r2SCAN predicts that a NiLu(010) slab in Pnma, #62 (4.0 Å thick) has a surface energy of 1.51 J m-2.
PBEsol gives a Cd2MgS3(010) slab in Cmc21, #36 (7.1 Å thick) a surface energy of 0.44 J m-2.
r2SCAN predicts that a Ba2CdAsBi(100) slab in Cmc21, #36 (7.1 Å thick) has an electron affinity χ of 3.08 eV.
r2SCAN gives a rock-salt ScAs(001) slab (16.2 Å thick) an average DOS within approximately ±0.2 eV of the Fermi level of 0.088 states/eV per atom.
r2SCAN predicts that a HfCu2Sr2Se5(010) slab in C2/m, #12 (4.0 Å thick) has an average distance from each atom to its closest neighbor of 2.506 Å, a slab thickness between the outermost nuclei of 3.122 Å and a shortest interatomic distance d_min of 2.315 Å.
HSE06 predicts that neutral Ni_i in NiLa2Ba2Te2O12 in R-3, #148 (38-site supercell) (remark: doubtful: the moment doesn't fit the electron count, so bands are partly filled on this k-mesh) has a calculated largest spacing between adjacent energy levels near the Fermi level of 1.428 eV, a calculated energy separation between the highest filled and lowest empty states of 0.000 eV, a net spin magnetic moment per cell of 5 μB and a maximum local spin moment of 1.639 μB.
rVV10 gives SbSeCl in P21/m, #11 an a of 6.048 Å, a unit-cell parameter b of 4.072 Å, a c-axis length of 7.050 Å, a theoretical density of 4.517 g/cc, an average distance from each atom to its closest neighbor of 2.814 Å and an average distance from Sb to its 6 nearest neighbors of 2.882 Å.
r²SCAN+D4 gives Si_Ga (site 1 of 4) in AlGa4P3As2 in R3m, #160 (1/16 substitution) a calculated largest spacing between adjacent energy levels near the Fermi level of 1.322 eV and a calculated energy separation between the highest filled and lowest empty states of 0.000 eV.
HSE06 predicts that a RhFeTi4(110) slab in P4/mmm, #123 (6.4 Å thick) has a calculated E_gap of 0.00 eV.
HISS predicts that the (110) surface of MgRuNiGa in F-43m (10.5 Å film) (remark: doubtful: it includes the strain energy of another functional's geometry) has a surface energy of 1.89 J m-2.
mBEEF predicts that neutral V_B (site 1 of 2) in PrCa4B3O10 in Cm, #8 (36-atom supercell, referenced to the pure elements) (remark: doubtful: it includes the strain energy of another functional's geometry) has a ΔEf of 7.95 eV.
optPBE-vdW predicts that SnIn5Ag2 in Cm, #8 has an average DOS within approximately ±0.2 eV of the Fermi level of 0.393 states/eV per atom.
r2SCAN predicts that Cu2RhBa in R-3m, #166 has an average DOS within approximately ±0.2 eV of the Fermi level of 0.488 states/eV per atom and an avg. Fermi velocity vF of 4.996 10⁵ m/s.
MACE-MPA-0 (machine-learned potential) gives a LaOH(11-20) slab in R-3m, #166 (4.0 Å thick) a surface energy of 0.83 J m-2.
r2SCAN predicts that ZnCdHg4S2Se4 in Cm has a mean atomic volume of 27.0 Å^3/atom.
r2SCAN predicts that Cr substituting for Y in AlB2-type YB2 in P6/mmm (1 in 8) has an average DOS within approximately ±0.4 eV of the Fermi level of 0.247 states/eV per atom, a spin polarization near EF of -12.93 %, a net spin magnetic moment per cell of 1.345 μB and a maximum local spin moment of 2.603 μB.
PBEsol+DMFT gives Ti2ZrHfN4 in P4/mmm, #123 a largest local d moment surviving at long times in the paramagnet of 0.155 μB and a maximum short-time (τ = 0) d-shell moment of 1.457 μB.
HSE06 predicts that a TaZrScO6(100) slab in P42nm, #102 (7.2 Å thick) has a calculated direct band gap of 5.159 eV.
PBEsol+DMFT predicts that Li2MgCoF6 in R3 has a largest local d moment surviving at long times in the paramagnet of 2.931 μB and a maximum short-time (τ = 0) d-shell moment of 2.942 μB.
LDA predicts that CdK2Cs2P2 in R-3m, #166 has an orientationally averaged effective hole mass (harmonic average) of 1.176 m₀.
LDA gives a (110) thin film of GaN (approximately 8 Å thick, with In on the outermost Ga sites) (remark: doubtful) a vacuum work function of 3.98 eV.
r²SCAN+SOC predicts that Hf_Pt (site 1 of 3) in PtS in P42/m, #84 (1/16 substitution) (remark: doubtful: it includes the strain energy of another functional's geometry) has a substitution energy of -1.47 eV.
HSE06 predicts that SnGe in Pmma, #51 has a calculated E_gap of 0.00 eV.
BLYP gives the (001) surface of B20 NiSi in P213 (6.7 Å film) a vacuum work function of 4.12 eV. In experiments on NiSi (Pnma), the work function is 4.82 eV.
rVV10 gives P_Te (site 3 of 3) in Ga2In4Te3Se3 in P3m1, #156 (1/9 substitution) a substitution energy of 0.93 eV.
MACE-MPA-0 (machine-learned potential) gives Ni6Co4CuAl in Imm2 a vt (polycrystal) of 3.311 km s⁻¹ and a Debye temperature ΘD from the average sound velocity of 491.9 K.
r²SCAN+rVV10 gives an AlMnB(010) slab in C2/m, #12 (4.4 Å thick) a vacuum work function of 4.62 eV.
SOGGA predicts that Ga2Ag3Sr in P-1, #2 has an average DOS within approximately ±0.4 eV of the Fermi level of 0.442 states/eV per atom.
r²SCAN+rVV10 gives a FeZr3N(110) slab in Cmcm, #63 (12.5 Å thick) a vacuum work function of 3.14 eV.
LDA predicts that a Ni3Te2Se4(010) slab in C2/m, #12 (7.3 Å thick) has an average DOS within approximately ±0.2 eV of the Fermi level of 0.578 states/eV per atom.
PBEsol gives Al_In in InSc3C in R-3m, #166 (1/7 substitution) (remark: doubtful: the average over energy may be far from the value at the Fermi level itself, and can even change the other way) an average DOS within approximately ±0.4 eV of the Fermi level of 0.341 states/eV per atom.
PET-OMAD-S (machine-learned potential) gives CuPd2Hf in Pmmn, #59 (remark: without LO-TO splitting) a highest-frequency Γ mode without LO–TO splitting of 204 cm⁻¹.